Calculated properties

r²SCAN+rVV10 run on Hf2Si2O5N2 in the amorphous state, reaction Hf-N + HCl → Hf-Cl + H-N of one molecule with one Hf-N bond, at one 2.01 Å bond picked for a low transition state, with the attacked Hf bonded to 3 O and 2 N, and the leaving N to 4 Hf at angles of 96°, 103° and 151° to the bond (remark: this method missed its lab check on reaction energies; a learned potential made the glass; other bonds change too; the search is unsure in glasses with a metal; the molecule falls apart with no barrier; the attacked bond doesn't fully break) finished: reaction energy (from the free gas and the empty glass, negative if favourable) = -1.24 eV
r²SCAN+rVV10//rev-vdW-DF2 run on NH3(ads) → NH2(ads) + H(ads) on Mo(321) at a N(CH3)2 precoverage of 3.6 nm⁻², 1.11 nm² cell (remark: not checked against measurements) finished: reaction energy (each species adsorbed separately) = -1.57 eV